{"formula": "CsCaCo2O6", "sg": "Fm-3m", "xc": "r2SCAN meta-GGA", "calculated density [g cm⁻³]": 5.63, "energy relative to the most stable decomposition products [meV atom⁻¹]": 420, "atomization energy per atom [eV/atom]": 4.17, "DOS at the Fermi level [per eV per atom]": 0.54}
{"formula": "Y3Sc2Al5B20", "sg": "C2/m", "xc": "r2SCAN meta-GGA", "calculated density [g cm⁻³]": 3.97, "energy relative to the most stable decomposition products [meV atom⁻¹]": 19, "atomization energy per atom [eV/atom]": 5.93, "DOS at the Fermi level [per eV per atom]": 0.12}